Simulation summary

Formula	Space group	Functional	Y 4d electron count per atom (filled states)	Centre of gravity of the occupied Y 4d states with respect to the Fermi energy [eV]	Pt 5d electron count per atom (filled states)	Centre of gravity of the occupied Pt 5d states with respect to the Fermi energy [eV]	Au 5d electron count per atom (filled states)	Centre of gravity of the occupied Au 5d states with respect to the Fermi energy [eV]
In3AuPt2Y3	No. 189	DFT-r2SCAN	2.0	-2.50	9.0	-3.30	9.5	-5.25